{"formula": "rhombohedral Hf₃MoFe₈", "sg": "R3m", "xc": "r2SCAN", "m(Mo) [Bohr magnetons]": 0.45}
{"formula": "rhombohedral Mg₂Co₃Sn", "sg": "R3̄m", "xc": "r2SCAN", "m(Mg) [Bohr magnetons]": -0.06, "m(Co) [Bohr magnetons]": 1.78}
{"formula": "trigonal Pu₃Br₇Cl", "sg": "P3m1", "xc": "r2SCAN+rVV10", "m(Pu) [Bohr magnetons]": 5.02}
{"formula": "tetragonal SrCoP", "sg": "P4/nmm", "xc": "r2SCAN+rVV10", "m(Co) [Bohr magnetons]": 0.60}
{"formula": "monoclinic SrCuPuS₄", "sg": "P2₁/m", "xc": "r2SCAN", "m(Cu) [Bohr magnetons]": -0.10, "m(Pu) [Bohr magnetons]": 4.30}
{"formula": "Ba6AgP2", "sg": "P-31m", "xc": "r2SCAN+rVV10", "m(Ag) [Bohr magnetons]": -0.05}
{"formula": "hexagonal Ba₃Sr₃AgIn₂", "sg": "P6̄2m", "xc": "r2SCAN", "m(Ba) [Bohr magnetons]": 0.05, "m(Sr) [Bohr magnetons]": 0.03, "m(Ag) [Bohr magnetons]": 0.10, "m(In) [Bohr magnetons]": 0.14}
{"formula": "tetragonal PaP₂S₆", "sg": "P4₂/m", "xc": "r2SCAN+rVV10", "m(Pa) [Bohr magnetons]": 0.92}
{"formula": "trigonal Li₂AmF₆", "sg": "P3̄1m", "xc": "r2SCAN", "m(Am) [Bohr magnetons]": 4.54}
{"formula": "monoclinic Fr₃UF₇", "sg": "Cm", "xc": "r2SCAN+U", "m(U) [Bohr magnetons]": 1.67}
{"formula": "monoclinic MnGeTe₄", "sg": "P2/m", "xc": "r2SCAN+rVV10", "m(Mn) [Bohr magnetons]": 3.46}
{"formula": "Ti5MoZn2", "sg": "I4/mmm", "xc": "r2SCAN", "m(Mo) [Bohr magnetons]": -0.28}